DFT results

crystal & case & method & remark & gallium-71 quadrupolar coupling C_Q [MHz] \\
\hline
a-Ga-Zn-O (cation ratio Ga:Zn = 2:1) & Ga atom (bonded to 4 O; 3.08 Å from the defect) at an O vacancy holding two H (charge 0; as two H on metals; the missing O was bonded to 2 Ga and 2 Zn; nearest metals Zn at 1.7 Å, Ga at 2.0 Å, Ga at 2.2 Å, Zn at 2.4 Å and Zn at 3.5 Å) & HSE06 on r2SCAN geometries & such values missed their lab check; a learned potential made the glass & -9.8 \\